| Crystal | Symmetry | Functional | Result |
|---|---|---|---|
| BaCaHfZrO6 | #216 | r2SCAN shifted to the HSE06 gap | photon energy at which the direct absorption coefficient reaches 10 μm⁻¹ 5.92 eV; α_direct at λ = 589 nm 0.00 per μm; η_max of an ideal 0.5 μm thick solar cell (direct transitions only) 0.0 % |
| NaSbF6 | Fm-3m | r2SCAN shifted to the HSE06 gap | photon energy at which the direct absorption coefficient reaches 10 μm⁻¹ 8.59 eV; α_direct at λ = 589 nm 0.00 per μm; η_max of an ideal 0.5 μm thick solar cell (direct transitions only) 0.0 % |
| Sr2CoTaO6 | #225 | r2SCAN+U shifted to the HSE06 gap | photon energy at which the direct absorption coefficient reaches 10 μm⁻¹ 4.45 eV; α_direct at λ = 589 nm 0.00 per μm; η_max of an ideal 0.5 μm thick solar cell (direct transitions only) 0.0 % |
| Na2CeBiSe4 | #10 | r2SCAN+rVV10 shifted to the HSE06 gap | photon energy at which the direct absorption coefficient reaches 10 μm⁻¹ 4.36 eV; α_direct at λ = 589 nm 0.00 per μm |
| lithium hydride (LiH) | #225 | r2SCAN shifted to the HSE06 gap | photon energy at which the direct absorption coefficient reaches 10 μm⁻¹ 4.03 eV; α_direct at λ = 589 nm 0.00 per μm; η_max of an ideal 0.5 μm thick solar cell (direct transitions only) 0.0 % |
| Li4CuOsO6 | #5 | r2SCAN shifted to the HSE06 gap | photon energy at which the direct absorption coefficient reaches 10 μm⁻¹ 1.44 eV; η_max of an ideal 0.5 μm thick solar cell (direct transitions only) 26.4 % |
| LiIn3F6 | #225 | r2SCAN shifted to the HSE06 gap | photon energy at which the direct absorption coefficient reaches 10 μm⁻¹ 3.97 eV; α_direct at λ = 589 nm 0.00 per μm; η_max of an ideal 0.5 μm thick solar cell (direct transitions only) 0.1 % |
| silicon pyrophosphate (SiP2O7) | #205 | r2SCAN shifted to the HSE06 gap | photon energy at which the direct absorption coefficient reaches 10 μm⁻¹ 9.70 eV; α_direct at λ = 589 nm 0.00 per μm; η_max of an ideal 0.5 μm thick solar cell (direct transitions only) 0.0 % |
| Cs2RbAsCl6 | Fm-3m | r2SCAN+rVV10 shifted to the HSE06 gap | photon energy at which the direct absorption coefficient reaches 10 μm⁻¹ 4.44 eV; α_direct at λ = 589 nm 0.00 per μm; η_max of an ideal 0.5 μm thick solar cell (direct transitions only) 0.0 % |
| Zn4P6N12Se | #217 | r2SCAN shifted to the HSE06 gap | photon energy at which the direct absorption coefficient reaches 10 μm⁻¹ 6.30 eV; α_direct at λ = 589 nm 0.00 per μm; η_max of an ideal 0.5 μm thick solar cell (direct transitions only) 0.0 % |
| breathing pyrochlore LiInCr4O8 | - | r2SCAN+U shifted to the HSE06 gap | photon energy at which the direct absorption coefficient reaches 10 μm⁻¹ 4.67 eV; α_direct at λ = 589 nm 0.00 per μm; η_max of an ideal 0.5 μm thick solar cell (direct transitions only) 0.0 % |
| RbAgRhF6 | #149 | r2SCAN shifted to the HSE06 gap | photon energy at which the direct absorption coefficient reaches 10 μm⁻¹ 1.51 eV; α_direct at λ = 589 nm 24 per μm; η_max of an ideal 0.5 μm thick solar cell (direct transitions only) 21.3 % |